DFT results

[PBEsol+SOC] rhombohedral AlMn₂Fe₂ [R3̄m]: net spin moment = 2.0 Bohr magnetons per atom